HfYN2 (space group R-3m, rhombohedral) by LDA => mean density of states in a window of roughly ±0.2 eV centred on EF 0.214 states/eV per atom, avg. Fermi velocity vF 9.136 10⁵ m/s
hexagonal Pd2Ge (space group P-62m), +3% biaxial strain in the (0001) plane by HISS => mean density of states in a window of roughly ±0.2 eV centred on EF 0.179 states/eV per atom, E(ε) − E(0) 9.122 meV per atom, average in-plane stress (σxx + σyy)/2 (tensile > 0) 2.807 GPa
PdAuIn2 (space group P-3m1) by r²SCAN => mean density of states in a window of roughly ±0.2 eV centred on EF 0.403 states/eV per atom, avg. Fermi velocity vF 9.524 10⁵ m/s
AlNb2Zr (space group P4/mmm, tetragonal) by r2SCAN+SOC => mean density of states in a window of roughly ±0.2 eV centred on EF 0.963 states/eV per atom
ScLuLa6O2 (space group Fm-3m, cubic) by HSEsol => mean density of states in a window of roughly ±0.2 eV centred on EF 0.595 states/eV per atom
RuNb2Ta (space group F-43m, cubic) by HSEsol => mean density of states in a window of roughly ±0.2 eV centred on EF 0.541 states/eV per atom, avg. Fermi velocity vF 5.404 10⁵ m/s
PtNb7 (space group P4/mmm, tetragonal) by rev-vdW-DF2 (remark: doubtful: the average over energy may be far from the value at the Fermi level itself, and can even change the other way) => mean density of states in a window of roughly ±0.2 eV centred on EF 0.780 states/eV per atom
AlMoB4 (space group P6/mmm, hexagonal), ε_[1-100] = -2.4%, uniaxial by LDA => mean density of states in a window of roughly ±0.2 eV centred on EF 0.359 states/eV per atom, E(ε) − E(0) 9.041 meV per atom, uniaxial tensile stress (negative in compression) -14.25 GPa
Sn2ZnCuSb4 (space group I-4, tetragonal), 4.5 GPa by r²SCAN => mean density of states in a window of roughly ±0.2 eV centred on EF 0.299 states/eV per atom
CrRh2 (space group P63/mmc), -1% biaxial strain in the (11-20) plane by r²SCAN => mean density of states in a window of roughly ±0.2 eV centred on EF 0.738 states/eV per atom, E(ε) − E(0) 4.797 meV per atom, average in-plane stress (σxx + σyy)/2 (tensile > 0) -5.882 GPa
WV2C2 (space group R-3m), on the lattice of TiV2C2 by PBEsol => mean density of states in a window of roughly ±0.2 eV centred on EF 0.695 states/eV per atom
Nb3W (space group Fm-3m) by r2SCAN+SOC => mean density of states in a window of roughly ±0.2 eV centred on EF 1.077 states/eV per atom, avg. Fermi velocity vF 5.890 10⁵ m/s
Zr3In3Al2 (space group P-62m), on the lattice of Ti3In3Al2 by PBEsol => mean density of states in a window of roughly ±0.2 eV centred on EF 0.613 states/eV per atom
V2Ta2CN (space group Imm2, orthorhombic) by HSE12s => mean density of states in a window of roughly ±0.2 eV centred on EF 0.545 states/eV per atom
MoRu4Al3 (space group P4/mmm) by vdW-DF-cx => mean density of states in a window of roughly ±0.2 eV centred on EF 0.412 states/eV per atom
Mg3Zn (space group P-6m2, hexagonal) by PBEsol => mean density of states in a window of roughly ±0.2 eV centred on EF 0.373 states/eV per atom, avg. Fermi velocity vF 8.970 10⁵ m/s, direction-averaged Drude plasma frequency 7.481 eV, intraband plasma energy for polarisation parallel to the basal plane 7.364 eV, bare c-axis plasma frequency ωp,c 7.708 eV, orientationally averaged ρλ figure of merit 9.832 10⁻¹⁶ Ω m²
NiIr4Si2 (space group R-3m, rhombohedral) by rev-vdW-DF2 => mean density of states in a window of roughly ±0.2 eV centred on EF 0.590 states/eV per atom
W5Ti2 (space group R-3m, rhombohedral) by OFR2 => mean density of states in a window of roughly ±0.2 eV centred on EF 0.824 states/eV per atom
Hf2Ge (space group I4/mcm, tetragonal), biaxial ε∥ = -2%, (001) plane by r2SCAN+SOC => mean density of states in a window of roughly ±0.2 eV centred on EF 0.388 states/eV per atom, average in-plane stress (σxx + σyy)/2 (tensile > 0) -6.640 GPa
Ag2Sc3Mg (space group P4/mmm, tetragonal) by PBEsol => mean density of states in a window of roughly ±0.2 eV centred on EF 1.020 states/eV per atom
Mg3La (space group Fm-3m) by r2SCAN-L => mean density of states in a window of roughly ±0.2 eV centred on EF 0.470 states/eV per atom, avg. Fermi velocity vF 5.810 10⁵ m/s
ZnLuMg (space group P-62m, hexagonal) by r2SCAN+SOC => mean density of states in a window of roughly ±0.2 eV centred on EF 0.587 states/eV per atom
ZrTiGe (space group Pmm2, orthorhombic) by PBEsol => mean density of states in a window of roughly ±0.2 eV centred on EF 0.786 states/eV per atom, isotropic shear modulus μ (Hill approximation) 55.01 GPa, isotropic Young's modulus in the Voigt–Reuss–Hill (VRH) scheme 144.3 GPa, direction-averaged Drude plasma frequency 3.447 eV, isotropic Poisson ratio (VRH) 0.312, vL (polycrystal) 5.527 km s⁻¹
Zr2S (space group P63/mmc), +1.5% uniaxial strain along [0001], other dimensions held by OFR2 => mean density of states in a window of roughly ±0.2 eV centred on EF 0.463 states/eV per atom, E(ε) − E(0) 3.636 meV per atom, uniaxial tensile stress (negative in compression) 3.873 GPa
Al3BN3Sb (space group P3m1, trigonal) by AM05 => mean density of states in a window of roughly ±0.2 eV centred on EF 0.131 states/eV per atom
CrCa2O4 (space group I4/mmm, tetragonal) by LDA+U => mean density of states in a window of roughly ±0.2 eV centred on EF 0.282 states/eV per atom, degree of spin polarisation around EF 100 %, largest atomic spin magnetic moment 1.946 μ_B
Al3PtNb2 (space group Cmmm, orthorhombic), ε_biax = +2% in the (001) plane, all other strains zero by PBEsol => mean density of states in a window of roughly ±0.2 eV centred on EF 0.377 states/eV per atom, E(ε) − E(0) 14.48 meV per atom, average in-plane stress (σxx + σyy)/2 (tensile > 0) 6.975 GPa
WLuO4 (space group Cmmm, orthorhombic) by r2SCAN-L (remark: doubtful: a missing or small moment may come from starting with too little spin, or none) => mean density of states in a window of roughly ±0.2 eV centred on EF 0.452 states/eV per atom
SnNi (space group P6/mmm, hexagonal) by vdW-DF2 => mean density of states in a window of roughly ±0.2 eV centred on EF 0.799 states/eV per atom
SnSc2 (space group P6_3/mmc, hexagonal) by HSE06 => mean density of states in a window of roughly ±0.2 eV centred on EF 1.079 states/eV per atom
NiTaHfSi3 (space group Amm2, orthorhombic) by r²SCAN => mean density of states in a window of roughly ±0.2 eV centred on EF 0.467 states/eV per atom
ZnAu4Mg3 (space group P4/mmm, tetragonal) by PBEsol+D3(BJ) => mean density of states in a window of roughly ±0.2 eV centred on EF 0.276 states/eV per atom